DFT results

Crystal & Symmetry & System & Functional & Remark & Gallium-69 contact hyperfine constant [MHz] & Ga-69 dipolar hyperfine constant A_dip (A∥ = A_iso + 2A_dip) [MHz] \\
\hline
hexagonal GaN & - & Fe–Al complex (Fe_Ga–Al_Ga), charge 0, spin 5/2, about C1 symmetry, nucleus: Ga with 4 N at 1.94 to 1.95 Å, 3.18 Å from the atom with the most spin, the lower in isotropic coupling's size of 2 such & DD-PBE0 on HSE06 geometries & the isotropic part lacks core polarization & 6.69 & 1.05 \\
monoclinic Ga₂O₃ & - & vacancy–S complex (V_O–S_O), charge +1, spin 1/2, on the O site with 3 Ga at a mean 1.91 Å and the O site with 3 Ga at a mean 1.91 Å, about C1 symmetry, nucleus: Ga with 5 O at 1.93 to 2.09 Å and 1 S at 2.37 Å, 4.5 Å from the atom with the most spin & DD-PBE0 on HSE06 geometries & this charge is never the stable one; the isotropic part lacks core polarization & 117 & 4.04 \\
zinc-blende GaAs & F-43m & Si on As's site next to Zn on Ga's site, charge -1, spin 1/2, about C3v symmetry, nucleus: Ga with 4 As at 2.45 to 2.46 Å, 6.14 Å from the atom with the most spin, mean of 3 alike & PBEsol on HSE06 geometries & the isotropic part lacks core polarization & 8.68 & 2.18 \\